First-principles data

tungsten molybdenum selenide WMoSe<sub>4</sub> (P-6m2), neutral vacancy on the selenium sublattice (V<sub>Se</sub>) (next to 3 W), 24-atom cell, from the pure elements / DFT-r2SCAN (remark: doubtful: it includes the strain energy of another functional's geometry) / defect formation energy: 3.4 eV
vanadium iron bromide VFeBr<sub>6</sub> (R3), 2D sheet, 1 layer / rev-vdW-DF2 (remark: not the ground state) / energy of formation: -0.8 eV/atom
intermetallic AuGa, film with its surfaces parallel to the (001) planes, about 13 Å thick / DFT (LDA) / work function: 4.4 eV
Bi<sub>4</sub>Te<sub>3</sub>Se<sub>3</sub>, neutral vacancy on the tellurium sublattice (V<sub>Te</sub>) (3-fold site) in a sheet, 20-atom cell / DFT-r2SCAN / theoretical widest gap near the Fermi level: 0.701 eV / theoretical gap between filled and empty levels: 0.701 eV
Pb3C2Ge (P3m1), (11-20) surface, 4.0 Å film / DFT (LDA) (remark: doubtful: it includes the strain energy of another functional's geometry) / surface energy: 0.7 J/m2
indium gallium copper oxide InGaCuO<sub>4</sub> (R3m), neutral vacancy on the oxygen sublattice (V<sub>O</sub>) (next to 1 Ga), 28-atom cell / DFT-PBE / largest shift of a host atom: 0.451 Å
Ge<sub>2</sub>ScSb<sub>3</sub>Se<sub>4</sub>Te<sub>4</sub> (C222) / DFT-PBE / mean distance from Sb to its 6 nearest neighbours: 2.965 Å
KNa3Te2O6 (P-3) / DFT-PBEsol (remark: doubtful: the cell and its end members may not have kept one structure) / energy of mixing from K2TeO3 and Na2TeO3 in the P-3 structure: 17.64 meV/atom
Bi<sub>5</sub>SbSeTe<sub>8</sub> (Cm), 2D sheet, 1 layer / PBE+D3(BJ) / ionization energy: 5.2 eV
yttrium indium aluminum nitride YInAl<sub>2</sub>N<sub>4</sub> (R3m), (11-20) surface plane, 7.8 Å film / DFT-PBE (remark: doubtful: it includes the strain energy of another functional's geometry) / surface energy: 1.6 J/m2
Ga3AlAsP2Sb (Aem2), Be substituting for Al, 1 in 4 / DFT-PBEsol / lattice constant a: 7.992 Å / lattice constant b: 7.815 Å / lattice constant c: 11.38 Å / mean distance from the doped site to its 4 nearest neighbours: 2.240 Å / change in volume per atom: -2.154 %
CuLaOTe (P4/nmm), neutral vacancy on the copper sublattice (V<sub>Cu</sub>), 32-atom cell, from the pure elements / DFT-PBE / defect formation energy: -0.1 eV
Al<sub>2</sub>NP (R3m), silicon on the phosphorus site (Si<sub>P</sub>), 1 in 7 / PET-OMat-S (machine-learned potential) (remark: doubtful: it includes the strain energy of another functional's geometry) / substitution energy: 2.0 eV
Ca<sub>2</sub>NBr(11-20) surface (R-3m), 7.3 Å film / PBE+D4 / theoretical band gap: 1.2 eV
hafnium titanium silicide HfTiSi<sub>4</sub> (F222), neutral vacancy on the hafnium sublattice (V<sub>Hf</sub>), 36-atom cell, from the pure elements / SevenNet-l3i5 (machine-learned potential) / defect formation energy: 3.2 eV
intermetallic Ru<sub>2</sub>IrNi<sub>2</sub>Al<sub>5</sub>(1 1 0) surface (P4mm), 6.3 Å film / DFT-PBE / density of states within about 0.2 eV of the Fermi level: 0.604 states/eV per atom
LiF (I4/mmm), neutral Li vacancy, under +0.5% of biaxial strain in the (001) plane, 32-atom cell / DFT-PBE / net spin moment of the cell: 1 μB / largest spin moment on one atom: 0.083 μB
intermetallic PdAu<sub>2</sub>(0 0 1) surface (I4/mmm), 6.0 Å film / DFT-PBE / work function: 5.2 eV
Sn<sub>2</sub>Si<sub>4</sub>C<sub>5</sub>Ge (Cm), neutral vacancy on the carbon sublattice (V<sub>C</sub>) (site 4 of 5), 36-atom cell / r2SCAN+D3(BJ)-ATM+SOC / density of states within about 0.4 eV of the Fermi level: 0.028 states/eV per atom
sodium molybdenum oxide NaMoO<sub>2</sub> (R-3m), (11-20) surface plane, 5.7 Å film / DFT-PBEsol / electron affinity: 2.0 eV
LiNbO3-type MgSiO<sub>3</sub>(11-20) surface, 7.3 Å film / PET-OMat-S (machine-learned potential) / surface energy: 0.9 J/m2
Heusler TiCo2Sn (Fm-3m), (110) surface, 6.5 Å film / DFT (LDA) / density of states within about 0.2 eV of the Fermi level: 0.704 states/eV per atom / spin polarisation near the Fermi level: 3.39 % / largest spin moment on one atom: 0.497 μB
tungsten nitride WN (P6<sub>3</sub>mc), (10-10) surface plane, 10.0 Å film / DFT-PBEsol / surface energy: 1.4 J/m2
lanthanum iron silicide LaFeSi (P4/nmm), neutral vacancy on the lanthanum sublattice (V<sub>La</sub>), 24-atom cell, from the pure elements / DFT-r2SCAN / defect formation energy: 3.1 eV